crystal & symmetry & method & remark & energy of mixing from Ga4AlP4As and In4AlP4As in the Cm structure [meV/atom] \\
\hline
InGa3AlP4As & Cm & B3LYP & doubtful: it includes the strain energy of another functional's geometry & 9.972 \\
In2Ga2AlP4As & Cm, No. 8 & B3LYP & doubtful: it includes the strain energy of another functional's geometry & 17.04 \\